Calculated properties

Formula; Symmetry; Method; Formation energy [eV/atom]
Al2Ba2N4Sr; P21/c; r²SCAN; -1.15
CaFe2O4-type BaGd2O4; -; r²SCAN; -3.48